Simulation summary

Mg2CuAlSe4 in I-42m, substitutional Na impurity at the Mg site (NaMg), 1 in every 8 substituted / r2SCAN / energy of substitution 1.63 eV
Ca2RhPt3Si4 in C222, Hf substituting for Ca, 1 in 6 / HSE06 / energy of substitution 0.39 eV
kesterite Cu2ZnGeS4 in I-4, Hf substituting for Cu (site 1 of 2), 1 in 10 / r²SCAN+D3(BJ) (remark: doubtful: it includes the strain energy of another functional's geometry) / energy of substitution 0.59 eV
MgAu4Zn2Al in R-3m, substitutional Pb impurity at the Al site (PbAl), 1 in every 4 substituted / HSE06 (remark: doubtful: it includes the strain energy of another functional's geometry) / energy of substitution 1.61 eV